[rev-vdW-DF2] NbSi₂(101̄2) slab with one P atom substituted at the Nb site 4.1 Å below its Si-terminated surface, P displaced from the lattice site after relaxation (remark: this method missed its lab check on pure metals; metastable, as a structure with a displaced host atom lies lower): ΔE for host + PH₃(g) → host with P in place of one Nb + 3/2 H₂(g) + Nb(s) = 3.47 eV
[BEEF-vdW on rescaled rev-vdW-DF2 geometries] substitutional In at a lattice site 4.0 Å below the stepped Mo(321) surface (remark: the same calculation in rev-vdW-DF2 missed its lab check on pure metals): ΔE for host + InH₃(g) → host with In in place of one Mo + 3/2 H₂(g) + Mo(s) = -0.92 eV
[rev-vdW-DF2] single Pt-for-Al substitution 2.1 Å under the mixed Al–Ni termination of NiAl(110) (remark: this method missed its lab check on pure metals): formation energy of substitutional Pt on the Al site (referenced to the elemental solids) = 0.77 eV, E_seg (vs. equivalent site 4.2 Å deep, negative when this site is preferred) = 0.15 eV
[r2SCAN+rVV10 on rescaled rev-vdW-DF2 geometries] Ti substituting for one Ir atom at a depth of 4.4 Å in Al/Ir-terminated IrAl(110) (remark: the same calculation in rev-vdW-DF2 missed its lab check on pure metals): formation energy of substitutional Ti on the Ir site (referenced to the elemental solids) = 1.76 eV
[r2SCAN+rVV10 on rescaled rev-vdW-DF2 geometries] C substituting for one Si atom at a depth of 3.3 Å in Ni/Si-terminated NiSi(010), unit cell with b < a < c (remark: the same calculation in rev-vdW-DF2 missed its lab check on pure metals): energy cost of replacing one silicon atom by carbon, relative to gaseous CH₄ less 2 H₂ and to solid silicon = 4.42 eV, E_seg (vs. equivalent site 5.0 Å deep, negative when this site is preferred) = 0.03 eV
[RPBE on rescaled rev-vdW-DF2 geometries] Cu(100) with one Cu atom 5.4 Å below the surface replaced by Br (remark: the same calculation in rev-vdW-DF2 missed its lab check on pure metals): E_f(Br_Cu) vs. HBr(g) − 0.5 H₂(g) and solid Cu = 2.56 eV
[r²SCAN] Rh on Ru's site in amorphous Ru72B28, mean over sites (remark: not checked against measurements; a learned potential made the glass): substitutional energy with respect to bulk rhodium and bulk ruthenium = -0.13 eV
[r2SCAN+rVV10 on rescaled rev-vdW-DF2 geometries] Mg substituting for one Sc atom at a depth of 0.2 Å in Al/Sc-terminated Al₃Sc(111) (remark: the same calculation in rev-vdW-DF2 missed its lab check on pure metals): formation energy of substitutional Mg on the Sc site (referenced to the elemental solids) = 1.44 eV, E_seg (vs. equivalent site 4.9 Å deep, negative when this site is preferred) = -0.82 eV
[RPBE on rescaled rev-vdW-DF2 geometries] Ni substituting for one Co atom at a depth of 2.1 Å in Al/Co-terminated CoAl(110) (remark: the same calculation in rev-vdW-DF2 missed its lab check on pure metals): substitution energy (Ni taken from ferromagnetic solid Ni, Co returned to ferromagnetic solid Co) = -0.23 eV, E_seg (vs. equivalent site 4.1 Å deep, negative when this site is preferred) = -0.18 eV
[BEEF-vdW on rescaled rev-vdW-DF2 geometries] W(110) with one W atom 2.2 Å below the surface replaced by In (remark: the same calculation in rev-vdW-DF2 missed its lab check on pure metals): ΔE for host + InH₃(g) → host with In in place of one W + 3/2 H₂(g) + W(s) = 0.19 eV, E_seg (vs. equivalent site 4.4 Å deep, negative when this site is preferred) = 0.15 eV
[BEEF-vdW on rescaled rev-vdW-DF2 geometries] PtSi(011) slab with one Hf atom substituted at the Pt site 4.0 Å below its Si-terminated surface, unit cell with b < a < c (remark: the same calculation in rev-vdW-DF2 missed its lab check on pure metals): formation energy of substitutional Hf on the Pt site (referenced to the elemental solids) = 0.69 eV
[BEEF-vdW on rescaled rev-vdW-DF2 geometries] S-doped stepped Rh(211) (one substitutional dopant in the top plane) (remark: the same calculation in rev-vdW-DF2 missed its lab check on pure metals): reaction energy for substituting S for Rh, consuming H₂S(g) and releasing H₂(g) and Rh(s) = -1.58 eV
[RPBE on rescaled rev-vdW-DF2 geometries] Pt substituting for one Al atom at a depth of 5.8 Å in Al-terminated RuAl(100) (remark: the same calculation in rev-vdW-DF2 missed its lab check on pure metals): formation energy of substitutional Pt on the Al site (referenced to the elemental solids) = 1.78 eV
[BEEF-vdW on rescaled rev-vdW-DF2 geometries] N in place of one Si atom 0.6 Å below the Si-terminated hexagonal MoSi2(10-11) surface, N displaced from the lattice site after relaxation (remark: the same calculation in rev-vdW-DF2 missed its lab check on pure metals; metastable, as a structure with a displaced host atom lies over 1 eV lower): ΔE for host + NH₃(g) → host with N in place of one Si + 3/2 H₂(g) + Si(s) = 1.84 eV, E_seg (vs. equivalent site 4.5 Å deep, negative when this site is preferred) = -2.06 eV
[BEEF-vdW on rescaled rev-vdW-DF2 geometries] Ru substituting for one Si atom at a depth of 4.4 Å in Co/Si-terminated CoSi(100) (remark: the same calculation in rev-vdW-DF2 missed its lab check on pure metals; the clean slab may be magnetic): formation energy of substitutional Ru on the Si site (referenced to the elemental solids) = 2.68 eV
[rev-vdW-DF2] Si-terminated (112) slab of tetragonal WSi₂ with In substituted at one Si site 2.5 Å below the surface (remark: this method missed its lab check on pure metals; metastable, as a structure with a displaced host atom lies over 1 eV lower): ΔE for host + InH₃(g) → host with In in place of one Si + 3/2 H₂(g) + Si(s) = 0.49 eV, E_seg (vs. equivalent site 4.4 Å deep, negative when this site is preferred) = 0.26 eV
[r2SCAN+rVV10 on rescaled rev-vdW-DF2 geometries] Ir(111) with one Ir atom 2.2 Å below the surface replaced by H, H sits at the side of the vacancy, whose formation is included (remark: the same calculation in rev-vdW-DF2 missed its lab check on pure metals): substitution energy (H taken from gaseous ½ H2, Ir returned to solid Ir) = 1.26 eV, E_seg (vs. equivalent site 4.4 Å deep, negative when this site is preferred) = -0.82 eV
[rev-vdW-DF2] N in place of one Ti atom 1.8 Å below the Si-terminated C54-TiSi2(111) surface, axes a < b < c, N relaxes off the site (remark: this method missed its lab check on pure metals; the clean surface is partly reconstructed; metastable, as the impurity lies over 1 eV lower away from the site): ΔE for host + NH₃(g) → host with N in place of one Ti + 3/2 H₂(g) + Ti(s) = 4.22 eV, E_seg (vs. equivalent site 4.7 Å deep, negative when this site is preferred) = -0.03 eV
[r2SCAN+rVV10 on rescaled rev-vdW-DF2 geometries] Ru(0001) with one Ru atom 4.2 Å below the surface replaced by As (remark: the same calculation in rev-vdW-DF2 missed its lab check on pure metals): ΔE for host + AsH₃(g) → host with As in place of one Ru + 3/2 H₂(g) + Ru(s) = 0.19 eV
[rev-vdW-DF2] Ge substituting for one Si atom at a depth of 1.9 Å in Si-terminated TaSi₂(101̄2) (remark: this method missed its lab check on pure metals): formation energy of substitutional Ge on the Si site (referenced to the elemental solids) = 0.52 eV, E_seg (vs. equivalent site 4.2 Å deep, negative when this site is preferred) = 0.06 eV
[BEEF-vdW on rescaled rev-vdW-DF2 geometries] zinc incorporated at one lattice site of the aluminum plane that terminates the (001) surface of theta-phase CuAl₂ (remark: the same calculation in rev-vdW-DF2 missed its lab check on pure metals): formation energy of substitutional Zn on the Al site (referenced to the elemental solids) = -0.06 eV, E_seg (vs. equivalent site 4.7 Å deep, negative when this site is preferred) = -0.30 eV
[RPBE on rescaled rev-vdW-DF2 geometries] Si in place of one Ti atom 1.3 Å below the Al-terminated Al3Ti(110) surface, Si relaxes off the site (remark: the same calculation in rev-vdW-DF2 missed its lab check on pure metals): formation energy of substitutional Si on the Ti site (referenced to the elemental solids) = 2.27 eV, E_seg (vs. equivalent site 4.0 Å deep, negative when this site is preferred) = 0.26 eV
[r2SCAN+rVV10 on rescaled rev-vdW-DF2 geometries] single O-for-Al substitution 4.3 Å under the mixed Al–Rh termination of RhAl(110), O displaced from the lattice site after relaxation (remark: the same calculation in rev-vdW-DF2 missed its lab check on pure metals): reaction energy for substituting O for Al, consuming H₂O(g) and releasing H₂(g) and Al(s) = 5.53 eV
[rev-vdW-DF2] Al replacing one Ni atom at a depth of 0.7 Å in Ni-terminated δ-Ni₂Si(100), lattice parameters b < a < c, Al moves off the lattice site on relaxation (remark: this method missed its lab check on pure metals; the clean slab may be magnetic): E_sub (Al from Al(s), Ni to FM Ni(s)) = 0.10 eV